Compound	Method	Density of states within about 0.4 eV of the Fermi energy [states/eV per atom]
C15 TiCo2	WC	1.418